We ran hybrid DFT (HSE06) on a Pd dopant on an Al site in MoSi2-type Au2Al (1 in 9) and found that its electronic density of states near the Fermi level (within about 0.4 eV) is 0.221 states/eV per atom.